Simulation summary

Q: What does hybrid DFT (HSE06) give for MgCaSrTeO6 [#8]?
A: The enthalpy of formation is -2.3 eV per atom.

Q: What does DFT (r2SCAN) give for Cu3FrS2 [#164]?
A: The enthalpy of formation is -0.6 eV per atom.